Calculations on the aqueous half-reaction [Cu(H2O)6]³⁺ + e⁻ ⇌ [Cu(H2O)6]²⁺ with PBE0-D3(BJ)/SMD//B3LYP-D4 with no outer waters and a literature proton hydration energy (remark: the same calculation in ωB97M-V/SMD missed its lab check; the method's mean absolute error on like measurements is 0.38 V) yield a standard reduction potential E° versus the standard hydrogen electrode of 3.44 V.
Calculations on the aqueous half-reaction [Co(CH2N5)(H2O)5]²⁺ + e⁻ ⇌ [Co(CH2N5)(H2O)5]⁺ (ligand, in any protonation state: 5-aminotetrazolate) with r2SCAN-D4/SMD//B3LYP-D4 with no outer waters and a literature proton hydration energy (remark: the same calculation in ωB97M-V/SMD missed its lab check; the method's mean absolute error on like measurements is 0.26 V; a ligand is largely a radical, so the oxidation state is only formal) yield a standard reduction potential E° versus the standard hydrogen electrode of 1.32 V.
Calculations on the aqueous half-reaction [SnF(OH)3(H2O)2] + 2 e⁻ ⇌ [SnF(OH)3]²⁻ + 2 H2O with DLPNO-CCSD(T)/CBS//B3LYP-D4 plus ωB97M-V/SMD solvation with no outer waters and a literature proton hydration energy (remark: the same calculation in ωB97M-V/SMD missed its lab check; the method's mean absolute error on like measurements is 0.29 V) yield a standard reduction potential E° versus the standard hydrogen electrode of -0.67 V.
Calculations on the aqueous half-reaction [Ti(H2O)7]⁴⁺ + e⁻ ⇌ [Ti(H2O)6]³⁺ + H2O with r2SCAN-D4/SMD//B3LYP-D4 with 12 explicit outer waters (remark: the method's mean absolute error on like measurements is 0.30 V) yield a standard reduction potential E° versus the standard hydrogen electrode of 0.58 V.
With ωB97M-V/C-PCM//B3LYP-D4 with no outer waters, we obtain for the aqueous half-reaction [Ge(OH)4] + 2 H⁺ + 2 e⁻ ⇌ [Ge(OH)2(H2O)] + H2O (remark: the same calculation in ωB97M-V/SMD missed its lab check) a standard reduction potential E° versus the standard hydrogen electrode of -0.29 V.
Calculations on the aqueous half-reaction [MoO3F(OH)]²⁻ + H2O + H⁺ + e⁻ ⇌ [MoOF(OH)4]²⁻ with ωB97M-V/SMD//B3LYP-D4 with no outer waters (remark: this method missed its lab check; the method's mean absolute error on like measurements is 0.49 V) yield a standard reduction potential E° versus the standard hydrogen electrode of -0.15 V.
Calculations on the aqueous half-reaction [Ir(OH)4(H2O)2] + H⁺ + e⁻ ⇌ [Ir(OH)3(H2O)3] with PBE0-D3(BJ)/SMD//B3LYP-D4 with 12 explicit outer waters (remark: the method's mean absolute error on like measurements is 0.19 V) yield a standard reduction potential E° versus the standard hydrogen electrode of 0.85 V.
With ωB97M-V/SMD//B3LYP-D4 with 12 explicit outer waters, we obtain for the aqueous half-reaction [Co(OH)4(H2O)2]⁻ + e⁻ ⇌ [Co(OH)4]²⁻ + 2 H2O (remark: the method's mean absolute error on like measurements is 0.19 V) a standard reduction potential E° versus the standard hydrogen electrode of 0.64 V.